DFT results

r2SCAN+rVV10 predicts that cubic LiCl(100) deposited on cubic Rb2TeCl6(100) has a work of separation of 0.162 J m⁻², a minimum atom–atom distance between film and substrate of 2.50 Å and an interface dipole potential step ΔV of 0.436 eV. r2SCAN+rVV10 gives P3121 AlPO4(10-10) on R-3c Cr2O3(01-12), fit 2 a work of separation of 1.16 J m⁻², a minimum atom–atom distance between film and substrate of 1.77 Å and an interface dipole potential step ΔV of 2.55 eV. r2SCAN+rVV10 predicts that t-HfO2(101) deposited on trigonal Tm2O2S(0001) has a work of separation of 2.85 J m⁻², a minimum atom–atom distance between film and substrate of 2.10 Å and an interface dipole potential step ΔV of 0.948 eV. r2SCAN+rVV10 predicts that cubic NaCl(100) deposited on monoclinic Sc2Si2O7(110) has a work of separation of 0.484 J m⁻², a minimum atom–atom distance between film and substrate of 2.33 Å and an interface dipole potential step ΔV of -0.476 eV. r2SCAN+rVV10 gives cubic GaAs(100) deposited on tetragonal Ba2SnO4(001) a work of separation of 1.01 J m⁻², a minimum atom–atom distance between film and substrate of 1.91 Å and an interface dipole potential step ΔV of 3.05 eV. r2SCAN+rVV10 predicts that Fm-3m Pt(111) on P6/mmm NbB2(0001), fit 3 has a work of separation of 5.75 J m⁻², a minimum atom–atom distance between film and substrate of 2.52 Å and a contact potential difference Φ(film) − Φ(substrate) of 1.15 eV. r2SCAN+rVV10 predicts that face-centered cubic Pt(111) deposited on rhombohedral RhF3(01-12) (remark: this method failed a lab check: work of separation) has a work of separation of 1.08 J m⁻². r2SCAN+rVV10 gives P63/mcm Mn5Ge3(0001) on P63/mmc InSe(0001) (remark: this method failed a lab check: work of separation) a work of separation of 0.869 J m⁻². r2SCAN+rVV10 gives F-43m CuCl(110) on I-42d CuGaS2(101), fit 2 a work of separation of 0.433 J m⁻², a minimum atom–atom distance between film and substrate of 2.16 Å and an interface dipole potential step ΔV of -0.186 eV. r2SCAN+rVV10 gives cubic BaF2(110) deposited on orthorhombic Zn2SnO4(100) [spinel (110)] a work of separation of 1.34 J m⁻², a minimum atom–atom distance between film and substrate of 2.09 Å and an interface dipole potential step ΔV of -2.56 eV. r2SCAN+rVV10 gives bct In(110) deposited on 4H SiC(10-10), lattice match 2 (remark: this method failed a lab check: work of separation) a work of separation of 2.15 J m⁻². r2SCAN+rVV10 predicts that wolframite-type InNbO4(010) deposited on chalcopyrite CuBS2(101) has a work of separation of 0.950 J m⁻², a minimum atom–atom distance between film and substrate of 1.94 Å and an interface dipole potential step ΔV of -0.205 eV. r2SCAN+rVV10 predicts that tetragonal SnO(001) deposited on cubic MnS(100) has a work of separation of 0.629 J m⁻², a minimum atom–atom distance between film and substrate of 3.08 Å and an interface dipole potential step ΔV of -0.596 eV. r2SCAN+rVV10 predicts that rhombohedral NdAlO3(0001) deposited on α-B6O(0001) has a work of separation of 3.24 J m⁻², a minimum atom–atom distance between film and substrate of 1.40 Å and an interface dipole potential step ΔV of -0.968 eV. r2SCAN+rVV10 gives Fm-3m Ar(100) on Fm-3m CrN(100) a work of separation of 0.186 J m⁻², a minimum atom–atom distance between film and substrate of 3.17 Å and an interface dipole potential step ΔV of -0.446 eV. r2SCAN+rVV10 gives scheelite-type CaWO4(001) deposited on cubic PbTe(100) a work of separation of 0.293 J m⁻², a minimum atom–atom distance between film and substrate of 2.93 Å and an interface dipole potential step ΔV of -0.0850 eV. r2SCAN+rVV10 predicts that cubic SrO(100) deposited on tetragonal InGaAs2(001) [zincblende (100)] has a work of separation of 0.850 J m⁻², a minimum atom–atom distance between film and substrate of 1.93 Å and an interface dipole potential step ΔV of -2.80 eV. r2SCAN+rVV10 predicts that Fd-3m C(100) on I-42m Ag2ZnSnS4(001) has a work of separation of 1.12 J m⁻² and a minimum atom–atom distance between film and substrate of 2.09 Å. r2SCAN+rVV10 predicts that bct In(101) deposited on spinel ZnCr2O4(111) (remark: this method failed a lab check: work of separation) has a work of separation of 1.38 J m⁻². r2SCAN+rVV10 gives cubic LiCl(100) deposited on cubic BaS(100) a work of separation of 0.341 J m⁻², a minimum atom–atom distance between film and substrate of 2.43 Å and an interface dipole potential step ΔV of 0.377 eV. r2SCAN+rVV10 predicts that cubic ScSe(100) deposited on cubic Rb2Se(110) (remark: this method failed a lab check: work of separation) has a work of separation of 0.472 J m⁻². r2SCAN+rVV10 predicts that tetragonal CrO2(110) deposited on TiO2(110) [P42/mnm], lattice match 2 (remark: this method failed a lab check: work of separation) has a work of separation of 2.20 J m⁻². r2SCAN+rVV10 gives cubic FeCo(110) deposited on TiSi2(111) [Fddd] a work of separation of 3.73 J m⁻², a minimum atom–atom distance between film and substrate of 2.19 Å and a contact potential difference Φ(film) − Φ(substrate) of 0.468 eV. r2SCAN+rVV10 gives Fm-3m CaF2(110) on Cmc21 Ge2ON2(110), fit 2 a work of separation of 1.07 J m⁻², a minimum atom–atom distance between film and substrate of 1.87 Å and an interface dipole potential step ΔV of -2.46 eV.